Computed values

Formula	Space group	Method	Result
CoRuP	P4/nmm	r2SCAN	Co magnetic moment 1.03 μ_B; Ru magnetic moment 0.81 μ_B; P magnetic moment -0.03 μ_B
TiVSe<sub>2</sub>I<sub>2</sub>	Imm2	r²SCAN+rVV10	Ti magnetic moment 0.68 μ_B; V magnetic moment 2.00 μ_B
K<sub>4</sub>CrPu<sub>3</sub>S<sub>8</sub>	R-3m	r²SCAN+rVV10	Cr magnetic moment 3.10 μ_B; Pu magnetic moment 4.69 μ_B
Ca<sub>2</sub>AlRhO<sub>6</sub>	P2<sub>1</sub>/c	r2SCAN	Rh magnetic moment 0.84 μ_B
Pu<sub>2</sub>Cl<sub>3</sub>F<sub>2</sub>	C2/m	r²SCAN+U	Pu magnetic moment 4.81 μ_B
vanadium disulfide	I-4m2	r2SCAN	V magnetic moment 1.04 μ_B
RbMgCrF<sub>6</sub>	Imma	r²SCAN+U	Cr magnetic moment 2.40 μ_B
C<sub>20</sub>H<sub>12</sub>CuN<sub>2</sub>O<sub>4</sub>	C2/c	r²SCAN+rVV10	N magnetic moment 0.06 μ_B; Cu magnetic moment 0.64 μ_B
SrAg<sub>2</sub>CuF<sub>6</sub>	P2<sub>1</sub>/c	r²SCAN+U	Cu magnetic moment 0.81 μ_B
CsCeF4	Pnma	r²SCAN+U	Ce magnetic moment 0.94 μ_B
CoNi<sub>8</sub>Ir<sub>2</sub>	C2/m	r2SCAN	Co magnetic moment 2.09 μ_B; Ir magnetic moment 0.57 μ_B
Cu2MnGaS4	I-42m	r2SCAN	Cu magnetic moment -0.16 μ_B; Mn magnetic moment 3.99 μ_B; S magnetic moment -0.04 μ_B